Formula, System, Functional, Remark, Result
the reaction Ru(hfac)2(CO)2* → Ru(CF3C(O)CC(CF3)O)(hfac)(CO)2* + H* on Ru(0001) precovered with 13.2 Al per nm², "1.59 nm² cell, hfac: hexafluoroacetylacetonate", rev-vdW-DF2, "this method missed its lab check on clean surfaces' barriers; the barrier may be too high, as the path starts above the reactants' lowest state; the surface itself rearranges; the layer rearranges into a higher form than its reference, and a lower one may exist; the search may have missed a lower arrangement of the layer", ETS − E(gas-phase reactant) -1.03 eV
the reaction HI* → H* + I* on Mo(110) precovered with 10.7 F per nm², 1.12 nm² cell, r2SCAN+rVV10//rev-vdW-DF2, "the same calculation in rev-vdW-DF2 missed its lab check on clean surfaces' barriers; the layer has a lower arrangement that the search missed; the layer rearranges into a higher form than its reference, and a lower one may exist; any barrier to entering the layer is left out; the saddle is mainly another motion than the bond's breaking", ETS − E(gas-phase reactant) -0.59 eV
HCOOH* → CHOH* + O* on EtCp-precovered Ir(111) (1.9 EtCp/nm²), A = 1.61 nm², rev-vdW-DF2, this method missed its lab check on clean surfaces' barriers; any barrier to entering the layer is left out, ETS − E(gas-phase reactant) 0.19 eV
reaction Rh(acac)(cod)* → Rh(cyclo[CH2CH2CHCHCH2CHCHCH])(acac)* + H* on Rh(111) precovered with 7.6 O per nm², "1.57 nm² cell, acac: acetylacetonate, cod: 1,5-cyclooctadiene", optB88-vdW//rev-vdW-DF2, "the same calculation in rev-vdW-DF2 missed its lab check on clean surfaces' barriers; the layer has a lower arrangement that the search missed; the layer rearranges into a higher form than its reference, and a lower one may exist; the search may have missed a lower arrangement of the layer", "ETS − E(gas-phase reactant) -0.19 eV; transition-state destabilization relative to the clean surface, both energies referenced to the gas (positive = less stable) 1.66 eV"